Rb3NbSe3Te (R3m)
functional: HSE06 hybrid DFT
conduction-band effective mass: 1.12 mₑ